Simulation summary

## CaH2 (space group P42/mnm)
B3PW91 results
calculated band gap E_g: 4.50 eV

## SrWO4 (space group P2/c, monoclinic)
mBEEF results
calculated band gap E_g: 3.55 eV

## Be3ZnTe3S (space group R3m, rhombohedral), ordering with Cm symmetry, 50% of pairs unlike
HSE12 results
calculated band gap E_g: 2.83 eV

## Ca2LaTaO6 (space group P21/c, monoclinic)
DFT (r2SCAN) results
calculated band gap E_g: 4.40 eV

## TbAuCu4 (space group F-43m), on the lattice of UAuCu4
DFT (r2SCAN) results
calculated band gap E_g: 0.00 eV

## Rb2VSeCl5 (space group I4mm, tetragonal), in the Rb2NbSeCl5 lattice
hybrid DFT (HSE06) results
calculated band gap E_g: 2.06 eV

## Cs2InBiBr6 (space group Fm-3m, cubic)
r2SCAN0 results
calculated band gap E_g: 2.08 eV

## ordered WS0.5Se1.5 (space group Cm, monoclinic)
GFN1-xTB (tight binding) results
calculated band gap E_g: 1.43 eV